r²SCAN+rVV10 gives initially bare (111)-oriented Cu2O after a surface uptake of 7.3 × 10¹⁴ HBr/cm² (surface unit cell of 1.24 nm²) (remark: a rebuilt layer, which a real surface needn't reach; from a provisional projection) an average ICOHP of the H-O bonds for added H coordinated to 1 O of -9.03 eV and an ICOBI bond index of the H–O bonds, averaged over added H with O coordination number 1 of 0.75. r2SCAN predicts that an O atom (bonded to 3 Ga; 3.26 Å from the defect) at an O vacancy (charge 0; the missing O was bonded to 3 Ga; nearest metals Ga at 1.4 Å, Ga at 1.7 Å, Ga at 2.3 Å, Ga at 3.0 Å and Ga at 3.6 Å) in amorphous Ga2O3 (remark: not checked against measurements; a learned potential made the glass; with the core hole its sign may differ) has an initial-state O 1s core-level binding energy shift relative to the O average in the defect-free film of 0.05 eV and an initial-state O 1s core-level shift (CLS) from the same atom's binding energy in the pristine structure of -0.17 eV. rev-vdW-DF2 predicts that an ordered monolayer of the carboxylic acid C5H10O2 (R-COOH → RCOO* + H*, R = butyl, H* on a surface anion) on bare GeO2(110) in the rutile structure (packing density 2.8 molecules/nm², 1 per supercell) (remark: sensitive to the slab's thickness) has a n(gauche) for the tail bonds of 0 per cell, an average number of bonds formed with the substrate of 2 per molecule and an average O(molecule)–Ge(surface) bond distance of 2.02 Å. RPBE//r²SCAN+rVV10 predicts that the reaction YCl* + 2 F* → YF2Cl(g) at the added Y atom (originally bonded to 6 F) on (010) surface of YF3 with one extra YF3 unit (surface unit cell of 1.66 nm²) (remark: not checked against measurements) has an E_des(etch product) of 1.81 eV. HSE06 predicts that Y on Hf's site next to a vacancy of O in HfZrO4 (space group Pc) (an ordered alloy, in its lowest form at each charge) (remark: not checked against measurements) has a relaxation volume at charge -1, Fermi level at the top of the valence band of 5.0 Å3, an Ω_rel for q = -1 with E_F at the conduction-band minimum of 3.3 Å3, a formation energy shift per percent of tensile biaxial (001) strain, q = -1, at E_F = E_V of -99 meV/% and a strain derivative of the defect formation energy under uniaxial tension along [100], charge state -1, Fermi level at the VBM of 1 meV/%. PBEsol on HSE06 geometries gives Al on Si's site in ZrSiO4 (space group I41/amd) (charge +1, spin 1, about C2 symmetry, nucleus: Zr with 8 O at 2.06 to 2.30 Å, 2.22 Å from the atom with the most spin, mean of 2 alike) (remark: a lower, rearranged state exists; not a gapped ground state in this method; the isotropic part is numerically unsure by about 3 MHz; the isotropic part lacks core polarization) a ⁹¹Zr isotropic hyperfine coupling constant of 3.06 MHz. PBEsol ΔSCF on HSE06 geometries gives an O atom (bonded to 3 Ga at 1.96 to 2.03 Å; 0.1 Å from the defect's centre; 1.3 Å into the GaN from the interface at the Ga face (0001) of GaN) at an N vacancy (charge +1; 1.3 Å into the GaN from the interface at the Ga face (0001) of GaN) in a stack of slab of GaN with SiO2-covered polar faces (remark: atoms' shifts narrowly missed their lab check; one small model of the interface; atoms move off their sites; includes this model's interface dipole) an O 1s core-electron binding energy shift (ΔCEBE), zeroed at the interior average of the amorphous SiO2 film without the defect of 0.21 eV, an initial-state O 1s CLS vs. the mean line of the defect-free a-SiO2 interior of 2.31 eV and an O 1s final-state shift, referenced to the mean peak position in the interior of the pristine amorphous SiO2 of -2.10 eV. optB88-vdW on rev-vdW-DF2 geometries gives an ordered monolayer of the carboxylic acid C3H6O2 (R-COOH → RCOO* + ½ H2, R = ethyl) on Ta(110) (clean surface) (packing density 3.72 molecules/nm², 2 per supercell) (remark: this kind of calculation missed its lab check; such changes were mostly too negative; noisy by about 0.05 eV; a carboxylate has bent over, and binds through its carbon too) an overlayer-induced change in work function ΔW of -1.32 eV. r²SCAN+rVV10 + harmonic transition-state theory on rescaled rev-vdW-DF2 geometries and vibrations predicts that H diffusing outward at the Mo(100) surface (H adlayer at 10.1 atoms nm⁻², 8 per cell, its weakest-bound atom from the most stable site 2.15–4.3 Å deep to the most stable site no deeper than 2.15 Å, other adatoms left on the surface, no tunneling) (remark: not checked against measurements) has a log₁₀ k (T = 200 °C, k in s⁻¹) of 10.9, a log₁₀ k (T = 300 °C, k in s⁻¹) of 11.4 and a log₁₀ k (T = 400 °C, k in s⁻¹) of 11.7. PBEsol on HSE06 geometries predicts that a gallium–magnesium defect pair (Ga_In–Mg_In) in bixbyite indium oxide (space group No. 206) (charge 0, spin 1/2, on the In site with 6 O at a mean 2.18 Å and the In site with 6 O at a mean 2.19 Å, about C1 symmetry, nucleus: In with 6 O at 2.11 to 2.33 Å, 2.33 Å from the atom with the most spin) (remark: a lower, rearranged state exists; the isotropic part lacks core polarization) has an isotropic hyperfine coupling constant a_iso for ¹¹⁵In of -56.4 MHz and an axial hyperfine parameter b for indium-115 (with A∥ = a + 2b) of -2.14 MHz. rev-vdW-DF2 gives RuO4 adsorbate on the clean (100) surface of copper (not dissociated, surface concentration 0.99E14 cm-2) a shortest bond from adsorbate O to surface Cu of 1.93 Å. PBEsol ΔSCF on r²SCAN+rVV10 geometries gives a surface Ir atom (bonded to H and 9 Ir, and to Si of the adsorbate; 1.1 Å below the adsorbate-free surface's top heavy atom) beside reacted SiH2(NMe2)2 (split into C4H12N2Si (on Ir and O), H (on O) and H (on Ir)) on Ir(111)-(2×2) with 0.25 ML of O in fcc sites (coverage = 0.98/nm2) (remark: its lab check passed, but had no case like this; other products may be lower) an Ir 4f7/2 core-level binding energy (CLBE, Fermi-level reference, aligned to one measured peak) of 60.43 eV and a ΔE_B(Ir 4f7/2) relative to the substrate line of -0.38 eV. r²SCAN+rVV10//rev-vdW-DF2 gives Hacac adsorbed on Al-terminated Ni2Al3(10-11) (Hacac: acetylacetone (enol)) (remark: the same calculation in rev-vdW-DF2 missed its lab check) an adsorption energy (negative values indicate binding) of -3.08 eV and a formation energy w.r.t. CH4(g) + H2O(g) + H2(g) of 2.94 eV. HSE06 ΔSCF on r²SCAN geometries gives a calcium–zirconium defect pair (Ca_Hf–Zr_Hf) in monoclinic hafnium oxide (space group No. 14) (charge -2, atom: Zr with 7 O at 1.96 to 2.30 Å, part of the defect) (remark: such values missed their lab check, which had only other elements) a Zr 3d XPS chemical shift vs. Zr on the Hf site (q = 0) of -0.62 eV. r²SCAN+rVV10 predicts that polar orthorhombic (Pca21) Hf0.5Zr0.5O2 with Sc on 12.5% of the cation sites and W on 6.25% of the cation sites (stress-free, one quasi-random Hf13Zr13Sc4W2O64 cell, uniform polarization reversal through the tetragonal structure) (remark: this method missed its lab check; the tetragonal structure is distorted; real films switch at far lower fields) has a forward intrinsic coercive field (maximum-slope estimate from the switching path) of 13.3 MV/cm and an intrinsic coercive field for backward switching, from the steepest slope of the energy path of 10.2 MV/cm. rev-vdW-DF2//r²SCAN+rVV10 gives Ta(NMe2)5 adsorbed on hydroxylated wurtzite ZnO(10-10), with 3.0 terminal OH, 3.0 bridging OH and 3.0 H2O per nm² (not dissociated, surface concentration 0.75E14 cm-2) (remark: not checked against measurements; the gap nearly closes, so it's sensitive to the cell and method; at best metastable, as a reacted form is lower in r2SCAN+rVV10) an E_ads (negative for stable adsorption) of -0.68 eV. r2SCAN gives a boron–carbon defect pair (B_Si–C_N) in sinoite (disilicon dinitride oxide) (charge 0, atom: C with 1 B at 1.62 Å and 2 Si at 1.87 Å, part of the defect) a QTAIM atomic charge of C in the ground state of -1.67 e. PBEsol on r²SCAN geometries predicts that a gallium-for-silicon substitution (Ga_Si) in zirconium disilicide (ZrSi2) (space group No. 63) (lowest-energy inequivalent site) (remark: not checked against measurements) has a Ga impurity formation energy, referenced to bulk Ga and bulk Si of -0.02 eV. optB88-vdW//rev-vdW-DF2 gives the reaction AlH2(Cp)* → AlH2* + (Cp)* on Al/Cu-terminated θ-CuAl2(101) (remark: the same calculation in rev-vdW-DF2 missed its lab check; no saddle was found on the path) a ΔE_max of the proposed path vs. adsorbed reactant of 0.56 eV and an E_max(proposed path) − E(gas-phase reactant) of -0.97 eV. optB88-vdW//rev-vdW-DF2 predicts that Rh(CH2CHCH2)3 adsorbed on Rh(111) with an H precoverage of 5.1 nm⁻² (1.57 nm² surface supercell) (remark: the same calculation in rev-vdW-DF2 missed its lab check on clean surfaces) has an adsorption energy (negative values indicate binding) of -1.72 eV. HSE06 predicts that a calcium–silicon defect pair (Ca_Al–Si_Al) in wurtzite aluminum nitride (space group No. 186) (lowest formation energy configuration for each q) (remark: the spin is unsure; the pair may not be bound; not checked against measurements) has a (+2/+1) double donor level above the valence band of 0.04 eV, a ∂(ε(+2/+1) − E_VBM)/∂P of -5 meV/GPa and a pressure coefficient of E_C − ε(+2/+1) of 48 meV/GPa. r2SCAN predicts that a Zn atom (bonded to 4 O; 3.75 Å from the defect) at an O vacancy holding one H (charge +1; as H on metal; the missing O was bonded to 3 In and 2 Zn; nearest metals Zn at 1.9 Å, In at 2.1 Å, In at 2.5 Å, In at 2.7 Å and Zn at 2.7 Å) in indium zinc oxide (amorphous, 1 In per 2 Zn) (remark: such values missed their lab check; a learned potential made the glass) has a C_Q (e²qQ/h) of ⁶⁷Zn of 23.0 MHz and a quadrupole asymmetry parameter η of 0.39. r2SCAN gives interstitial Ag in anatase TiO2 (space group I41/amd) (in the lowest form on its migration path) (remark: the supercell may bias an open shell's anisotropy; not checked against measurements) a lowest principal value of the defect elastic dipole, q = +2, Fermi energy at the valence-band maximum (expansion positive) of 11.1 eV, a P_2 (principal elastic dipole components ordered P_1 ≤ P_2 ≤ P_3, positive = expansive), q = +2, E_F = E_VBM of 17.4 eV and a maximum eigenvalue of the elastic dipole tensor P_ij for q = +2 and E_F = E_VBM (positive = expansive) of 17.4 eV. r²SCAN with a full core hole gives an O atom (neighbours Ga at 1.94 Å (which has 5 O), In at 2.05 Å (4 O), In at 2.17 Å (6 O), In at 2.34 Å (6 O)) in amorphous indium gallium zinc oxide with an atomic ratio of In:Ga:Zn = 2:2:1 (defect-free, melt-quenched sample 7, broadened by 1 eV, energy scale aligned to the experimental peak of ZnO) (remark: such values missed their lab check; a learned potential made the glass) a rising-edge energy at 0.25 Mb in the O K-edge absorption spectrum of 531.69 eV, a centroid energy of the O K-edge absorption spectrum between 528 and 548 eV of 538.41 eV, an O K-edge XAS peak position (1st of 2 peaks) of 533.8 eV and an O K-edge XAS peak position (peak 2 of 2) of 538.1 eV. rev-vdW-DF2 with spin-orbit coupling gives a parallel bilayer of GaS in AbbA BccB stacking (under a vertical pressure of 1 GPa, sites lettered from the bottom, anions in capitals) (remark: not checked against measurements) a vacuum-aligned VBM (upper-side vacuum as zero, at 0.17 of the Γ-to-K path) of -6.072 eV, a projected weight of the highest-energy valence band state on layer 1 from the bottom of 49 %, a projected weight of the highest-energy valence band state on layer 2 from the bottom of 51 %, a CBM energy at the Γ point referenced to the top-surface vacuum level of -4.097 eV, a proportion of the conduction-band-edge state localised in layer 1 from the bottom of 51 % and a proportion of the conduction-band-edge state localised in layer 2 from the bottom of 49 %. PBEsol (partly with r²SCAN force constants) + T-matrix and Boltzmann transport predicts that interstitial silicon (Si_i) in α-alumina (charge state +2, free-carrier scattering neglected, directionally averaged) (remark: the same calculation in r2SCAN missed its lab check on dopants that give free carriers; the defect's scattering is probably a little low) has a lattice contribution to the thermal conductivity at 300 K with 1 × 10¹⁷ defects per cm³ of 36.4 W/mK, a phonon thermal conductivity at 300 K and a defect density of 1 × 10¹⁸ cm⁻³ of 36.2 W/mK, a phonon contribution to the thermal conductivity at 300 K with 1 × 10¹⁹ defects per cm³ of 34.0 W/mK, a κ_ph (T = 300 K, N_def = 1 × 10²⁰ cm⁻³) of 23.8 W/mK and a 300 K lattice thermal conductivity at a defect density of 1E21 cm-3 of 11.1 W/mK. r2SCAN gives vacancy-mediated migration of titanium in niobium nitride (NbN) (space group No. 187) (on the Nb sublattice, in a pair with one Nb vacancy) (remark: not checked against measurements; activation energies built on it missed their lab check) a migration barrier within the (001) plane of 2.94 eV, an upper bound on the barrier to 3D long-range migration, E_m of 3.44 eV and a peak energy of the highest impurity–vacancy exchange step, measured from the most strongly bound impurity–vacancy pair of 2.34 eV. PBEsol ΔSCF on HSE06 geometries gives a Hf atom (bonded to 5 O at 1.94 to 2.16 Å; 2.3 Å from the defect's centre; 1.1 Å into the orthorhombic Hf0.5Zr0.5O2 from the interface) at an O vacancy (charge 0; 0.6 Å into the amorphous SiO2 from the interface) in a stack of orthorhombic Hf0.5Zr0.5O2(100) on amorphous SiO2 (remark: atoms' shifts narrowly missed their lab check; one small model of the interface; the alloy is an ordered stand-in; includes a wider rearrangement of the stack; the frozen core made Hf's shifts 21% too large in test molecules) a ΔE_B(Hf 4f) relative to the mean defect-free o-Hf0.5Zr0.5O2 line of 0.10 eV, a Hf 4f initial-state shift relative to the mean line in orthorhombic-phase Hf0.5Zr0.5O2 without the defect of -0.15 eV and a core-hole screening contribution to the Hf 4f BE shift, referenced to the average over interior sites of defect-free o-Hf0.5Zr0.5O2 of 0.25 eV. PBEsol on HSE06 geometries predicts that a germanium–nitrogen defect pair (Ge_Y–N_O) in cubic yttrium oxide (space group No. 206) (charge +1, spin 1/2, on the Y site with 6 O at a mean 2.28 Å, about C1 symmetry, nucleus: Y with 5 O at 2.18 to 2.34 Å and 1 N at 2.61 Å, 2.61 Å from the atom with the most spin) has a ∫(ρ↑ − ρ↓) dV over the atom's Voronoi cell of 0.011 electrons. transition-state theory on r²SCAN+rVV10 gives the reaction O-H* + O-SiF3* → (O)2SiF2* + HF (later ligand exchange; following O-H* + SiF4 → O-SiF3* + HF; the grafted Si is bonded to one O of the surface) on amorphous SiO2 with 4.1×10¹⁴ OH/cm² (surface cell area 1.45 nm²) (remark: this method missed its lab check on barriers; a higher saddle may lie on the way; one patch of a glass that a learned potential made) a log k (base 10, s⁻¹), 100 °C of 0.0, a log k (base 10, s⁻¹), 200 °C of 2.3, a log k (base 10, s⁻¹), 300 °C of 3.8 and a log k (base 10, s⁻¹), 400 °C of 4.8. HSE06 gives a niobium–scandium defect pair (Nb_Zr–Sc_Zr) in monoclinic zirconia (lowest formation energy configuration for each q) (remark: the supercell may bias an open shell's anisotropy; not checked against measurements) a thermodynamic transition level ε(0/-1) relative to the valence band maximum at a hydrostatic volumetric strain of -1.5% of 4.112 eV, a thermodynamic transition level ε(0/-1) relative to the valence band maximum at a hydrostatic volumetric strain of +1.5% of 4.027 eV, a (0/-1) charge transition level above the VBM at -2% biaxial strain in the (001) plane of 4.254 eV, a (0/-1) charge transition level above the VBM at +2% biaxial strain in the (001) plane of 3.941 eV, a thermodynamic transition level ε(0/-1) relative to the valence band maximum, uniaxial stress along [100] giving -1% strain of 4.105 eV and a thermodynamic transition level ε(0/-1) relative to the valence band maximum, uniaxial stress along [100] giving +1% strain of 4.011 eV. ωB97M-V/SMD//B3LYP-D4 with 12 explicit outer waters gives the aqueous equilibrium [Sr(SO4)(H2O)7] ⇌ [Sr(SO4)(OH)(H2O)5]⁻ + H2O + H⁺ (ligand, in any protonation state: sulfate) (remark: this method missed its lab check; the method's mean absolute error on like measurements is 1.6 log units) an acid ionization constant (pK_a) at 25 °C of 15.0 and a Δ_rG° at 25 °C of 85.4 kJ mol⁻¹.